| formula | symmetry | method | remark | energy of mixing from HfCl2Br2 and HfCl2I2 in the P2/c structure [meV/atom] |
|---|---|---|---|---|
| Hf2Cl4IBr3 | P1 | LDA | doubtful: it includes the strain energy of another functional's geometry | 1.545 |